Computed values

Q: What does r2SCAN+rVV10//rev-vdW-DF2 give for Co(EtCp)2 adsorbed on Si-terminated CoSi2(111) precovered with 8.1 H per nm² (surface cell area 1.49 nm²) (remark: the same calculation in rev-vdW-DF2 missed its lab check on clean surfaces; includes a transfer of charge that depends on the cell, and is probably overstated; the layer has a lower arrangement that the search missed; it binds differently on the clean surface)?
A: The change in E_ads with respect to the pristine surface (positive = less strongly bound) is 0.59 eV.